Simulation summary

HgVF5 [C2/c] was studied in PBE+U, where its formation enthalpy equals -2.56 eV/atom.

ordered CuIn0.5Ga0.5S2 [I-42m] (3 GPa) was studied in TASK, where its mh* (harmonic average over directions) equals 0.483 m_0.

Within WC, PbMnWO6 [P312] (remark: doubtful: it includes the strain energy of another functional's geometry) is found to have a formation enthalpy of -1.84 eV/atom.

Within r2SCAN meta-GGA, cobalt digermanide (CoGe2) [Cmce] is found to have a formation enthalpy of -0.02 eV/atom.

Within WC, Sn4C5 [C2/m] (remark: doubtful: it includes the strain energy of another functional's geometry) is found to have a formation enthalpy of 1.64 eV/atom.

As measured, BaBi2O6 (P-31m) has an optical gap of 1.93 eV (diffuse reflectance). BaBi2O6 [P-31m] was studied in HISS, where its theoretical Eg^dir equals 3.482 eV.

Within HSE06 hybrid DFT, LaPdZn [Pnma] is found to have a DOS within ~0.4 eV of EF of 0.510 states/eV per atom.

Within PET-OMAD-S (machine-learned potential), LiHg2InSe2S2 [P-4] (+1% biaxial strain parallel to (001)) is found to have a volume of 25.5 Å³ per atom.

Within HSE06 hybrid DFT, magnesium indium telluride (MgIn2Te4) [Ama2] is found to have a theoretical Eg^dir of 1.292 eV.

SbGaH6 [Fm-3m] was studied in DFT (PBEsol), where its volume equals 13.2 Å³ per atom.

ordered Mg0.5Cd0.5Se [P-3m1] was studied in r2SCAN meta-GGA, where its density equals 5.573 g/cc, its average distance from each atom to its closest neighbor equals 2.790 Å, its unit cell dimension a equals 3.930 Å, its unit-cell parameter c equals 19.70 Å and its Se-site bond length averaged over the 6 nearest neighbours equals 2.801 Å.

TiC [P-6m2] was studied in r2SCAN meta-GGA, where its DOS within ~0.2 eV of EF equals 0.169 states/eV per atom, its mean magnitude of the group velocity on the Fermi surface equals 2.571 10⁵ m/s and its ΔE relative to the B1 phase equals 724.7 meV per atom.

Within DFT (PBEsol), wadsleyite-type zinc silicate ((001)-plane biaxial strain: +3%, cell clamped out of plane) is found to have a total energy per atom referenced to zero strain of 21.68 meV per atom and an avg. in-plane stress (+ = tension) of 10.96 GPa.

Ba2CdS3 [Pnma] (+1.8% [100]/[001] shear strain) was studied in PBEsol+D3(BJ), where its theoretical band gap Eg equals 1.99 eV.

Within r2SCAN meta-GGA, MgVH6 [R-3m] is found to have a magnetic moment of 0.17 μ_B/atom.

hafnium trisulfide (HfS3) [P21/m] (under uniaxial strain of +3% in the [100] direction) was studied in r2SCAN+D3(BJ), where its mh* (harmonic average over directions) equals 0.795 m_0, its total energy per atom referenced to zero strain equals 5.607 meV per atom and its σ (uniaxial, tension positive) equals 2.913 GPa.